Crystal & Space group & Case & Functional & Remark & Result \\
\hline
MgO & Fm-3m & N on O's site next to Na on Mg's site, in its lowest form at each charge & r2SCAN meta-GGA & the supercell may bias an open shell's anisotropy; not checked against measurements & slope of the formation energy with tensile biaxial strain in the (001) plane (charge 0, minimum over orientations) -121 meV/%; slope of the formation energy with tensile biaxial strain in the (001) plane (charge 0, maximum over orientations) -109 meV/%; slope of the formation energy with tensile strain under uniaxial stress along [110] (charge 0, minimum over orientations) -93 meV/%; slope of the formation energy with tensile strain under uniaxial stress along [110] (charge 0, maximum over orientations) -22 meV/% \\
TaN & P-6m2 & Hf incorporated on the Ta sublattice (Hf_Ta) & PBEsol on r2SCAN geometries & not checked against measurements & solution energy (against bulk Hf and bulk Ta) -0.31 eV \\
hafnon (HfSiO4) & - & Si antisite on the Hf site neighboring P incorporated on the Si sublattice (Si_Hf–P_Si), charge 0, spin 1/2, about C1 symmetry, nucleus: O with 1 Si at 1.59 Å and 1 Hf at 2.07 Å, 2.33 Å from the atom with the most spin & DD-PBE0 on HSE06 geometries & - & isotropic ¹⁷O hyperfine coupling a -21.3 MHz; axial ¹⁷O hyperfine coupling b (A∥ = a + 2b) -4.75 MHz; quadrupole coupling eQVzz/h of ¹⁷O -2.85 MHz; net spin on the atom (in its Voronoi cell) 0.032 electrons \\
loss of one H atom from adsorbed CH3N(CH)CH2 to the Al/Ru-terminated RuAl(110) surface, leaving CH3N(CH)CH* and H* & - & - & RPBE//rev-vdW-DF2 & - & activation barrier from the adsorbed reactant 0.57 eV \\
gas-phase dissociative electron attachment e⁻ + Ti(iPr)Cl3 → TiCl3⁻ + iPr & - & - & CCSD(T)//ωB97X-D3(BJ) & not checked against measurements; a large triples correction & thermochemical threshold energy at 0 K 0.31 eV \\
Mo & Im-3m & cleavage fracture on a (100) plane decorated with Pb_Mo substitutional defects, Γ_Pb = 2.52 nm⁻² (1 per 4 primitive 2D cells), cell charge q = 0, cleaved between atomic planes spaced by 1.58 Å & r2SCAN meta-GGA & not checked against measurements; r2SCAN probably overstates the clean faces' magnetism & relaxed work of separation (both faces together) 5.09 J/m² \\
clean Ta(110) & - & reaction InMe3 → InMe2* + Me* (dissociative adsorption), cell cross-section 1.23 nm² parallel to the surface & r2SCAN+rVV10 & - & In-C distance at the transition state (a bond that the reaction breaks) 2.64 Å; lower bound on the transition state's imaginary frequency 182 cm-1 \\
Mo2C & Pbcn & Os incorporated on the C sublattice (Os_C), chemical-potential range limited by precipitation of the pure elements or by vacancies forming spontaneously, without other compounds as competing phases & optB86b-vdW on r2SCAN geometries & not checked against measurements & solution energy (Mo-rich, Os from bulk Os) 5.09 eV; solution energy (C-rich, Os from bulk Os) 5.65 eV \\
NiGe & Pnma & MnP-type structure, axes b < a < c, in tension along [100], other stresses relaxed & RPBE & the same calculation in r2SCAN missed its lab check & ideal tensile strength (first peak of the true stress) 10.8 GPa \\
an O vacancy near the interface of Al2O3 on As-terminated GaAs(001) & - & 5.9 Å into the amorphous Al2O3 from interface 1, the upper As-terminated (001) face of GaAs against Al2O3, at a site bonded to 3 Al & TASK & one site in one model; one charge is only metastable; includes a wider rearrangement of the stack; not converged with the cell's size; a lower structure may be missing; the same calculation in HSE06 missed its lab check & transition level above valence band of GaAs (+2/0) -0.76 eV \\
amorphous In-Ga-O with In:Ga = 1:1 & - & O atom (bonded to 3 In and 1 Ga; 3.51 Å from the defect) at an O vacancy with one H 3.2 Å away (charge -1; as H on metal; the missing O was bonded to 3 In and 1 Ga; the metals nearest to the vacant site are Ga at 1.7 Å, In at 1.8 Å, In at 2.5 Å, Ga at 3.6 Å and Ga at 3.7 Å) & LAK on r2SCAN geometries & such values missed their lab check; a learned potential made the glass; metals trap two of the electrons, and in HSE06 such forms are almost never as stable as charge +1; the sign means little, as η is near 1 & quadrupole coupling C_Q of ¹⁷O 1.53 MHz \\
wurtzite AlN & - & Al monovacancy neighboring C incorporated on the N sublattice (V_Al–C_N), spin state with total moment 0 μB for defect charge +2 and 1 μB for defect charge +1 & DD-r2SCAN & it has rearranged away from the named sites; the same atoms are lower as another defect; one charge is never the lowest (negative U); an unsure charge correction & transition level above valence band (+2/+1) 3.18 eV; transition level below conduction band (+2/+1) 3.47 eV \\
gaseous Ir(Me-amd)(CO) & - & name: carbonyl(N,N'-dimethylacetamidinato)iridium & binary-encounter-Bethe (BEB) theory on G0W0 levels//ωB97X-D3(BJ) & not checked against measurements & total electron-impact ionization cross section at 8 eV 0.414 Å²; total electron-impact ionization cross section at 10 eV 1.85 Å²; total electron-impact ionization cross section at 12 eV 3.52 Å²; total electron-impact ionization cross section at 15 eV 6.25 Å²; total electron-impact ionization cross section at 20 eV 11.9 Å²; total electron-impact ionization cross section at 30 eV 19.7 Å² \\
adsorbed SiHCl2 on the silicon-terminated (111) surface of NiSi2 already bearing 1.7 PF3 per square nanometer & - & 1.15 nm² of surface per periodic cell & RPBE//rev-vdW-DF2 & the same calculation in rev-vdW-DF2 missed its lab check on clean surfaces; an adsorbed state may be short-lived & formation energy (against HCl(g), SiH4(g) and H2(g)) -1.77 eV; change in adsorption energy from the clean surface (positive if weaker) -0.12 eV \\
TiTaN2 & I41/amd & O trapped at a vacancy of Ta, O next to 1 Ti and 2 Ta and 3 N, one Ti atom moved from its own site to a site of Ta & PBEsol on rescaled r2SCAN geometries & not checked against measurements; the real crystal is probably full of vacancies, unlike this ideal one; the lone vacancy reconstructs, with one Ti atom moved from its own site to a site of Ta & binding energy of interstitial O to the vacancy (positive if they attract, without zero-point energy) 1.29 eV; binding energy of interstitial O to the vacancy (positive if they attract, with zero-point energy from r2SCAN) 1.30 eV \\
α-cristobalite SiO2(101) with 4.9 single silanols per nm² & - & reaction O-Ge(OEt)3* + Te(SiMe3)2 → O-Ge(OEt)2(Te(SiMe3))* + SiMe3(OEt) (ligand swap with a co-reactant; following O-H* + Ge(OEt)4 → O-Ge(OEt)3* + EtOH; the grafted Ge is bonded to one O of the surface), 1.63 nm² cell & HSE06-D3(BJ)//r2SCAN+rVV10 with a ωB97M-V cluster correction & not checked against measurements & adsorption energy before reaction (negative if bound) -0.77 eV; reaction energy (from the separated reactants to the separated products) -0.84 eV; reaction energy (from the separated reactants to the adsorbed products, before desorption) -1.51 eV; desorption energy of the gaseous product 0.67 eV \\
θ-Al2O3 & C2/m & interstitial H atom neighboring N incorporated on the O sublattice (H_i–N_O), charge -1, spin 1/2, on the O site with 3 Al at a mean 1.83 Å, about Cs symmetry, nucleus: Al with 6 O at 1.82 to 2.01 Å, 4.1 Å from the atom with the most spin, mean of 2 alike & DD-PBE0 on HSE06 geometries & this charge is never the stable one & quadrupole coupling eQVzz/h of ²⁷Al -4.20 MHz; net spin on the atom (in its Voronoi cell) 0.006 electrons \\
zero-bias junction of w-Ga0.67Sc0.33N(0001) with Si-terminated CoSi2(111) on both sides & - & 8 cation planes, ordered alloy with zigzag minority-cation chains, fluorite CoSi2 in-plane strained to the film, abrupt interfaces and one domain & r2SCAN+rVV10 & not checked against measurements & out-of-plane polarization in the film's middle as a share of the bulk's 103 % \\
gaseous RhHBrCl3 & - & - & PW6B95-D3(BJ)//ωB97X-D3(BJ) & the singlet is spin-contaminated, so the true gap may be twice this; a species has a lower, rearranged form & energy of the singlet relative to the triplet 4.9 kJ/mol \\
TiN & Fm-3m & interstitial V & PBEsol on r2SCAN geometries & not checked against measurements & solution energy (against bulk V) 7.94 eV \\
monoclinic ZrO2 & P21/c & Hf incorporated on the Zr sublattice neighboring F incorporated on the O sublattice (Hf_Zr–F_O), charge 0, spin 1/2, on the O site with 3 Zr at a mean 2.09 Å, about C1 symmetry, nucleus: F with 1 Hf at 2.12 Å and 2 Zr at 2.23 to 2.29 Å, part of the defect, 2.23 Å from the atom with the most spin & PBEsol on HSE06 geometries & - & net spin on the atom (in its Voronoi cell) 0.035 electrons \\
amorphous In-Zn-O with In:Zn = 1:3 & - & Zn atom (with a share of the trapped electrons; neighbours O at 1.93 and 2.05 Å; nearest metal Zn at 2.37 Å; 1.65 Å from the defect) at an O vacancy with one H 3.2 Å away (charge -1; as H on metal; the missing O was bonded to 4 Zn; the metals nearest to the vacant site are Zn at 1.5 Å, Zn at 1.6 Å, Zn at 2.0 Å, Zn at 2.7 Å and Zn at 3.2 Å) & r2SCAN meta-GGA & a learned potential made the glass; it may ionize in a larger cell; metals trap two of the electrons, and in HSE06 such forms are almost never as stable as charge +1 & gain of s electrons in the atom's sphere (relative to the same atom without the defect) 0.13 \\
gaseous AsH2(NiPr2) & - & name: (diisopropylamino)arsine & G0W0@ωB97X-D3(BJ)//ωB97X-D3(BJ) & - & binding energy of occupied level 13 (counted from the highest, with levels of like energy grouped) 16.5 eV; binding energy of occupied level 14 (counted from the highest, with levels of like energy grouped) 17.8 eV; binding energy of occupied level 15 (counted from the highest, with levels of like energy grouped) 19.7 eV \\
diamond cubic Si & Fd-3m & In on Si's site next to interstitial Cr, charge 0, spin 5/2, about C3v symmetry, nucleus: Si with 4 Si at 2.32 to 2.36 Å, 4.82 Å from the atom with the most spin, mean of 3 alike & HSE06 hybrid DFT & the isotropic part lacks core polarization & principal ²⁹Si hyperfine value (smallest in size) -5.38 MHz; principal ²⁹Si hyperfine value (middle in size) -5.39 MHz; principal ²⁹Si hyperfine value (largest in size) -6.35 MHz \\